Within DFT-LDA, MnZnSnSe4 (space group Imma, #74) is found to have a DOS within ~0.4 eV of E_F of 0.329 states/eV per atom, a degree of spin polarisation around E_F of 36.23 % and a largest single-site spin moment (m_max) of 4.437 μ_B.

A neutral Cu vacancy (V_Cu) in Sc5Cu2 (space group C2/c, #15) (simulation box of 28 atoms) was studied in GGA-PBEsol, where its DOS within ~0.4 eV of E_F equals 1.144 states/eV per atom.

Within r2SCAN meta-GGA, Nb6SnPb (space group Pm-3, #200) is found to have a DOS within ~0.4 eV of E_F of 1.111 states/eV per atom, a highest zone-center phonon frequency of the computed cell of 197.1 1/cm and an E_mix (ref. Nb3Sn and Nb3Pb, both Pm-3n) of -1.455 meV per atom.

A neutral Hf vacancy (V_Hf) (site 5 of 5) in Hf12TiAl3 (space group P4/mmm, #123) (simulation box of 32 atoms) was studied in r2SCAN meta-GGA, where its DOS within ~0.4 eV of E_F equals 0.963 states/eV per atom.